Simulation summary

compound & space group & system & method & Young's modulus E in the linear elastic regime [GPa] \\
\hline
BeTe & F-43m & in tension along [100], other stresses relaxed & r2SCAN & 80 \\
TaN & P-62m & ε-phase structure, in tension along [2-1-10], other stresses relaxed & r2SCAN & 461 \\
NiGe & Pnma & MnP-type structure, axes b < a < c, in tension along [010], other stresses relaxed & r2SCAN & 115 \\
NiSi2 & Fm-3m & fluorite-type structure, in tension along [111], other stresses relaxed & r2SCAN & 254 \\